First-principles data

According to RPBE//rev-vdW-DF2, the Al[CH3CH(CH2)CH3]3F adsorbate on the Al-terminated Al3Ta(110) slab (remark: the same calculation in rev-vdW-DF2 missed its lab check) has a formation energy (reference phases: Al(s), CH4(g), HF(g), H2(g)) of 8.02 eV. According to TASK, interstitial hydrogen close to the interface of SiO2 with the (001) face of silicon (model 2) (bonded to 2 Si (charge +1) or 1 Si (charge -1), 0.4 Å into Si from interface 2) (remark: one site in one model; its depth differs with its charge; the same calculation in HSE06 missed its lab check) has an E(+1/-1) − EV, with EV of Si of 0.61 eV. At the DFT-PBEsol level, a vacancy on the magnesium sublattice complexed with an aluminum atom occupying a magnesium lattice site (V_Mg–Al_Mg) in MgO (No. 225) (most stable configuration on the diffusion path) (remark: a rival form or path lies close; not checked against measurements) shows a relaxation volume in charge state -1 with the Fermi level at the valence band maximum of -1.5 Å³ and a trace of the relaxation volume tensor for q = -1, EF at the CBM of -11.3 Å³. At the transition-state theory on rev-vdW-DF2//r2SCAN+rVV10 level, the reaction HfCp2Cl2 → Hf(C5H5)2Cl* + Cl* (HfCp2Cl2 = dichlorobis(cyclopentadienyl)hafnium) on a-MoO3 with 4.1 OH/nm² (Mo native oxide model) (cell footprint 1.46 nm², gas pressure set to 10 Pa) (remark: this method missed its lab check on sticking probabilities; a higher saddle may lie on the way; no saddle was found; one patch of a glass that a learned potential made; the product can fall back, so it assumes a further step that takes 1 s; with estimated vibrations) shows a common logarithm of the net per-site reaction rate in s⁻¹ at 150 °C, competition from other reactions ignored of -1.8, a common logarithm of the net per-site reaction rate in s⁻¹ at 250 °C, competition from other reactions ignored of -4.3, a common logarithm of the net per-site reaction rate in s⁻¹ at 350 °C, competition from other reactions ignored of -5.9 and a common logarithm of the net per-site reaction rate in s⁻¹ at 450 °C, competition from other reactions ignored of -7.1.